Calculated properties

Compound; Space group; System; Method; Remark; Result; measured
enargite-type Cu3SbS4; -; Cr_Cu center (site 1 of 2), substituted fraction x = 1/12; r2SCAN+rVV10; -; substitution energy -0.01 eV; -
CuAgIn4Sb2Se4; C222, orthorhombic; -; PET-MAD-S 1.6 (machine-learned potential); -; volume per atom 29.0 A^3/atom; -
Lu2ZrO5; Cmcm, orthorhombic; -; SevenNet-l3i5 (machine-learned potential); -; lowest zone-centre optic mode frequency (negative when imaginary) 79.45 1/cm; -
ScSbTe; Pnma, orthorhombic; (010) surface plane, 8.1 Å thin film; r²SCAN; -; density of states within about 0.2 eV of the Fermi energy 0.152 states/eV per atom; -
Ag8Cu; R-3, rhombohedral; -; PET-MAD-S 1.6 (machine-learned potential); -; lowest zone-centre optic mode frequency (negative when imaginary) 57.94 1/cm; -
Al7P3As3Sb; Imm2, orthorhombic; V_As^0 center (site 3 of 3), supercell size: 28 atoms; r2SCAN+rVV10; doubtful; "total spin moment per cell 0.500 μB; largest atomic spin magnetic moment 0.042 μB"; -
Bi2STeCl2; Cm, monoclinic; -; HSE06+D3; -; "unit-cell edge length a 7.163 Å; lattice parameter b 4.136 Å; c-axis lattice parameter 12.65 Å; ρ 5.745 g/cm3; nearest-neighbor distance averaged over all atoms 2.871 Å; average distance d_avg from Te to the 3 nearest atoms 2.985 Å"; -
YGe3; Cmcm; -; r²SCAN; -; "unit-cell edge length a 4.022 Å; lattice parameter b 21.11 Å; c-axis lattice parameter 3.897 Å; ρ 6.160 g/cm3; nearest-neighbor distance averaged over all atoms 2.606 Å; shortest interatomic distance 2.471 Å"; -
EuAg5; P6/mmm, hexagonal; Hf_Eu center, substituted fraction x = 1/6; r²SCAN; -; "density of states within about 0.4 eV of the Fermi energy 1.013 states/eV per atom; degree of spin polarisation around EF 60.00 %; total spin moment per cell 37.77 μB; largest atomic spin magnetic moment 6.997 μB"; -
WTiSn2S8; C2/m, monoclinic; S_i^0 center, 24-atom cell, μi = μi(pure element); rVV10; doubtful: it includes the strain energy of another functional's geometry; formation energy E_f 2.00 eV; -
FrRb2Br3; P-3m1, trigonal; V_Fr^0 center, supercell size: 24 atoms; PBEsol; -; "theoretical largest gap near EF 4.193 eV; theoretical highest occupied to lowest unoccupied eigenvalue gap 0.000 eV"; -
Mg3In2Ge3N8; P-4, tetragonal; Zn_Mg center (site 1 of 2), substituted fraction x = 1/6; r2SCAN-L; doubtful: it includes the strain energy of another functional's geometry; substitution energy 1.55 eV; -
Y5PdIn4; P4/mmm, tetragonal; -; LDA; -; density of states within about 0.2 eV of the Fermi energy 0.603 states/eV per atom; -
Ir4W4PO19; Cm; -; vdW-DF3-opt2; -; density of states within about 0.4 eV of the Fermi energy 0.295 states/eV per atom; -
ZnS; P3m1; -; ωB97X; -; "theoretical largest gap near EF 8.005 eV; theoretical highest occupied to lowest unoccupied eigenvalue gap 8.005 eV"; ZnS (zincblende, F-43m): band gap = 3.8 eV (direct)
In8N5P3; Pm, monoclinic; V_In^0 center (site 2 of 8), 32-atom cell, μi = μi(pure element); PBEsol; doubtful: a label or description may not fit the structure that was computed; formation energy E_f 2.51 eV; -
Ca5Ge3O; Fmmm; Ga substituting for Ge (site 3 of 3), 1 in 12; r²SCAN; -; density of states within about 0.4 eV of the Fermi energy 0.482 states/eV per atom; -
Nb2IrSi2; P4/mbm; (100) surface, 9.2 Å film; HSE06; doubtful: it includes the strain energy of another functional's geometry; surface energy 2.55 J/m^2; -
Mg5Cd3S8; P-4; neutral Cd-on-Mg antisite (site 4 of 4), 32-atom cell, from the pure elements; PET-OMat-S (machine-learned potential); -; formation energy E_f 1.57 eV; -
YCo4Sn6; I-42m, tetragonal; -; PET-OMat-S (machine-learned potential); -; formation enthalpy -0.25 eV per atom; -
Na6CdGe2; C2/m, monoclinic; -; vdW-DF-cx; doubtful: it includes the strain energy of another functional's geometry; formation enthalpy -0.11 eV per atom; -
PtAu8; I4/mmm, tetragonal; -; r²SCAN; -; formation enthalpy 0.00 eV per atom; -
Ca3Cu4Si2; C2/m; (010) surface, 6.0 Å film; HSE06; doubtful: it includes the strain energy of another functional's geometry; surface energy 1.07 J/m^2; -
ordered TaSnS3.5Se0.5; P3m1, trigonal; Sb_S center (site 1 of 7), substituted fraction x = 1/28; r2SCAN+D3(BJ); -; density of states within about 0.4 eV of the Fermi energy 0.328 states/eV per atom; -
Mg8Au3Sn2; Cmmm, orthorhombic; (010) surface plane, 13.7 Å thin film; HSE06; -; work function Φ 4.47 eV; -
ordered Cd0.375Zn0.625S0.625Se0.375; Pm, monoclinic; Bi_Zn center (site 3 of 5), substituted fraction x = 1/10; r2SCAN+D3(BJ)-ATM; -; "total spin moment per cell 1 μB; largest atomic spin magnetic moment 0.305 μB"; -
Nb2TeS2; Cm, monoclinic; -; SCAN+rVV10; -; density of states within about 0.4 eV of the Fermi energy 0.333 states/eV per atom; -
β-ZnC2O4; -; Ga_Zn center, substituted fraction x = 1/6; r2SCAN+D3(BJ)-ATM; -; "total spin moment per cell 1 μB; largest atomic spin magnetic moment 0.070 μB"; -
VP4; C2/c, monoclinic; (001) surface plane, 5.4 Å thin film; r²SCAN; -; density of states within about 0.2 eV of the Fermi energy 0.391 states/eV per atom; -
Y2Hf2N3; C2/m; -; HSE06; -; density of states within about 0.4 eV of the Fermi energy 0.273 states/eV per atom; -
Fe11Si5; Pm-3m, cubic; Co_Fe center (next to 3 Fe and 5 Si), substituted fraction x = 1/22; PBEsol; -; substitution energy -0.14 eV; -
FeTlO3; R-3, rhombohedral; -; MN15-L; not the ground state; magnetic moment per atom 0.62 μ_B/atom; -